DFT results

| Formula | Symmetry | Case | Theory | Result | measured |
|---|---|---|---|---|---|
| bismuth-I | - | (10-11) face, slab thickness = 11.3 Å | PET-OMAD-S (machine-learned potential) | E_surf 0.31 J/m2 | Bi (phase not stated): mean surface energy = 0.55 J/m² (523 K) |
| ordered TiTa0.5Nb0.5Si4 | C222 | - | PET-OMat-S (machine-learned potential) | volume 14.5 A^3/atom | - |
| Al2Cu3Ni3 | P-4m2 | neutral antisite Cu on the Ni sublattice (CuNi) (site 1 of 3), 32-site supercell, all Δμ = 0 relative to the elemental phases | DFT-PBEsol | defect formation energy 0.49 eV | - |
| AsB4P2Sb | Pmm2 | - | DFT-PBEsol | volume 13.5 A^3/atom | - |
| ordered ThSi0.5Ge0.5 | Pmc2_1 | neutral Ge self-interstitial (Ge(i)), 32-site supercell, all Δμ = 0 relative to the elemental phases | DFT-PBEsol | defect formation energy 1.91 eV | - |
| WTe2 | Pmn21 | neutral Te vacancy (site 3 of 4), 24-atom cell | rev-vdW-DF2 | density of electronic states g(E) within roughly 0.4 eV on either side of the Fermi level 0.364 states/eV per atom | - |
| B2 CaCd | Pm-3m | - | DFT-PBE | lattice constant a 3.847 Å; ρ 4.447 g/cc; mean distance to the closest neighbouring atom 3.332 Å; average nearest-neighbor distance around Ca (CN = 8) 3.332 Å | a = 3.83 Å (bcc) |
| ordered KO3Br0.5Cl0.5 | R3m | - | r²SCAN+D3(BJ)-ATM | calculated band-gap energy 4.78 eV | - |
| ordered Sc0.4Ga0.4Al0.2N | R-3m | neutral antisite Ga on the Al sublattice (GaAl), 40-site supercell, all Δμ = 0 relative to the elemental phases | PET-MAD-S 1.6 (machine-learned potential) | defect formation energy 2.43 eV | - |
| BiSbTe3 | R-3m | sheet, 2 layers | r²SCAN+D4 | directionally averaged hole effective mass (harmonic mean) 0.454 m0 | - |
| AlCuPt2 | P4/mmm | neutral antisite Al on the Cu sublattice (AlCu), 32-atom host supercell | DFT-PBE | density of electronic states g(E) within roughly 0.4 eV on either side of the Fermi level 0.215 states/eV per atom | - |
| ordered WGe0.5Si1.5 | P4mm | - | DFT-PBE | volume 14.1 A^3/atom | - |
| Sc3In2N5 | I4/mmm | (110) surface, 9.1 Å film | DFT-PBE | EA 3.02 eV | - |
| ThTl3 | Pm-3m | (111) face, slab thickness = 11.0 Å | SevenNet-l3i5 (machine-learned potential) | E_surf 0.41 J/m2 | - |
| B2CTe | R3m | 2D slab, 3L | rVV10 | density of electronic states g(E) within roughly 0.2 eV on either side of the Fermi level 0.240 states/eV per atom | - |
| FeCo2 | I4/mmm | - | DFT-PBEsol | density of electronic states g(E) within roughly 0.2 eV on either side of the Fermi level 0.759 states/eV per atom; average vF 3.897 10⁵ m/s; spin polarisation of the electronic states near the Fermi level -51.07 %; highest spin moment of any atom 2.558 μB | - |
| corundum-type gallium oxide | - | (0001) face, slab thickness = 4.5 Å | DFT-r2SCAN | mean distance to the closest neighbouring atom 1.825 Å; slab thickness d between the centres of the outermost atoms 2.831 Å; minimum distance between any two atoms 1.788 Å | - |
| mercury telluride (HgTe) | - | (110) slab, around 12 angstroms thick, outermost tellurium swapped out for sulfur | HSE06@PBE | calculated band-gap energy 0.48 eV | - |
| calcium oxide (CaO) | - | (001) face, slab thickness = 19.4 Å | DFT-PBE | EA 1.12 eV | CaO (Fm-3m): electron affinity = 0.8 eV (approximate) |
| AlAs3BIn | Imm2 | (100) face, slab thickness = 5.7 Å | DFT-PBEsol | E_surf 0.70 J/m2 | - |
| CoFe2Mn2 | Cm | - | MACE-MPA-0 (machine-learned potential) | bulk modulus B 120 GPa | - |
| LiNi2Tl | P63/mmc | Cd substituting for Li, 1 in 6 | DFT-PBE | density of electronic states g(E) within roughly 0.4 eV on either side of the Fermi level 0.707 states/eV per atom | - |
| SnGeSe2 | R3m | (11-20) surface, 8.2 Å film | optB88-vdW | EA 4.19 eV | - |
| CaF2-type nickel disilicide | - | (111) face, slab thickness = 15.6 Å | DFT-PBE | vacuum work function 4.58 eV | NiSi2 (Fm-3m): work function = 5.03 eV |